First-principles data

compound	case	method	remark	O 1s binding energy shift in the initial-state approximation, relative to the O mean in the pristine film [eV]	initial-state ΔBE(O 1s) vs. the same atom without the defect [eV]
low-density amorphous InGaZnO₄ (5.53 g/cm³)	O atom (bonded to 1 In and 2 Ga; 3.46 Å from the defect) at an O vacancy holding one H (charge +1; as H on metal; the missing O was bonded to 2 In and 1 Zn; nearest metals In at 2.1 Å, In at 2.1 Å, Zn at 2.7 Å, Zn at 3.6 Å and Zn at 3.6 Å)	r2SCAN	not checked against measurements; a learned potential made the glass; without the cell's charged background, about 0.2 eV higher per unit of positive charge; with the core hole its sign may differ	-0.02	0.06